1. W-doped In2O3 (Ia-3, 9.5×10²⁰ cm⁻³, 3.12% of In sites substituted), periodic array of neutral dopants, site beside 6 O, at the undoped r2SCAN lattice, site symmetry 2, no spin-orbit coupling: r²SCAN (remark: not checked against measurements; another form is close in energy, and other methods may prefer it) mean energy of the minority-spin W d level in the conduction band (above the valence band edge) 4.71 eV, bottom of the minority-spin W d level in the conduction band (above the valence band edge) 4.27 eV, top of the minority-spin W d level in the conduction band (above the valence band edge) 5.20 eV, filling fraction of the minority-spin W d level resonant with the conduction band 0.0 %, share on W of the minority-spin W d level in the conduction band 47 %